Simulation summary

WC-type NNb (P$\bar{6}$m2), sheared by +2.25% between the [1$\bar{1}$00] and [0001] axes | LDA | density of states within about 0.2 eV of the Fermi level: 0.131 states/eV per atom
CoNi$_{6}$Sb (P4/mmm), (110) plane strained biaxially by +1%, remaining dimensions unchanged | GGA-PBEsol | density of states within about 0.2 eV of the Fermi level: 1.300 states/eV per atom | spin polarisation near the Fermi level: -71.78 % | largest spin moment on one atom: 1.851 μB | energy relative to the unstrained cell: 3.077 meV/atom | mean in-plane stress, positive in tension: 4.398 GPa
Ir$_{2}$Ni (P$\bar{3}$m1), (11$\bar{2}$0) biaxial strain, ε = -0.75% | HSE12s | density of states within about 0.2 eV of the Fermi level: 0.661 states/eV per atom | mean Fermi velocity: 6.655 10⁵ m/s | energy relative to the unstrained cell: 3.271 meV/atom | mean in-plane stress, positive in tension: -5.594 GPa
YRu3B2 (P6/mmm), on the lattice of URu3B2 | GGA-PBEsol | density of states within about 0.2 eV of the Fermi level: 0.604 states/eV per atom
AgIr$_{2}$PtW$_{4}$ (Pmm2) | r2SCAN-L | density of states within about 0.2 eV of the Fermi level: 0.524 states/eV per atom
Cu3SbTe4 (I-42m) | r²SCAN | density of states within about 0.2 eV of the Fermi level: 0.297 states/eV per atom
Al$_{3}$Ru$_{4}$W (I4/mmm) | GGA-PBEsol | density of states within about 0.2 eV of the Fermi level: 0.342 states/eV per atom | shear modulus (Hill average): 130.7 GPa | Young's modulus (Hill average): 334.1 GPa | elastic constant C11: 431.8 GPa | elastic constant C12: 161.0 GPa | elastic constant C13: 163.3 GPa
C15 Co$_{2}$Sc, at the lattice parameters of UCo$_{2}$ | GGA-PBEsol | density of states within about 0.2 eV of the Fermi level: 1.257 states/eV per atom | spin polarisation near the Fermi level: -34.21 % | largest spin moment on one atom: 0.971 μB
Co$_{6}$TaTi (I4mm) | PBEsol+SOC | density of states within about 0.2 eV of the Fermi level: 1.117 states/eV per atom | largest spin moment on one atom: 1.260 μB | largest orbital moment on one atom, in size: 0.069 μB
GaPtTi$_{4}$ (I422), at the lattice parameters of Zr$_{4}$PtGa | r²SCAN | density of states within about 0.2 eV of the Fermi level: 1.765 states/eV per atom
Cu$_{2}$F$_{6}$Li (P321) | PBEsol+D3(BJ) | density of states within about 0.2 eV of the Fermi level: 0.547 states/eV per atom | spin polarisation near the Fermi level: 1.92 % | largest spin moment on one atom: 0.494 μB
Co$_{3}$Fe$_{2}$Ge (P$\bar{3}$m1) | SCAN | density of states within about 0.2 eV of the Fermi level: 0.270 states/eV per atom | spin polarisation near the Fermi level: 12.30 % | largest spin moment on one atom: 3.068 μB
Fe$_{2}$Mn$_{3}$NiPt$_{2}$ (Pmm2), (001) biaxial strain, ε = +1.5% | r²SCAN | density of states within about 0.2 eV of the Fermi level: 0.927 states/eV per atom | spin polarisation near the Fermi level: -31.52 % | largest spin moment on one atom: 3.447 μB
Al$_{7}$CdSr$_{2}$ (P$\bar{4}$m2) | OFR2 | density of states within about 0.2 eV of the Fermi level: 0.212 states/eV per atom
S$_{2}$Sn$_{3}$Te$_{4}$ (P3m1) | HSE | density of states within about 0.2 eV of the Fermi level: 0.122 states/eV per atom
Mn6PtPd (Fm-3m) | AM05 | density of states within about 0.2 eV of the Fermi level: 1.372 states/eV per atom | spin polarisation near the Fermi level: 11.76 % | largest spin moment on one atom: 0.378 μB